Calculated properties

α-Ge, H–C complex (H_i–C_Ge), C_3v configuration in the 0 charge state, lattice constants fixed at measured values
functional: hybrid DFT (HSE06)
bond length r(H–C) at the defect centre (64-site cell, one-point Brillouin-zone sampling): 1.107 Å